Calculated properties

excess Rh atom in non-crystalline GeO2, charge state -1, averaged over the lowest-energy site in each cell by r²SCAN (remark: a learned potential made the glass) => QTAIM charge of Rh 0.24 e, net magnetic moment (spin) 0.0 μB
cubic Cu (space group Fm-3m, cubic), decohesion at a (100) layer of rhodium atoms substituting for copper, Rh at the cleaved surface after relaxation, Rh areal density 3.92 nm⁻², i.e. 1 per 4 in-plane primitive cells, uncharged cell, interlayer spacing 1.79 Å at the cut by r²SCAN => q_Bader(Rh) -0.38 e, shortest rhodium-copper distance 2.527 Å, signed perpendicular distance Δz of Rh above the outermost atom of the host 0.05 Å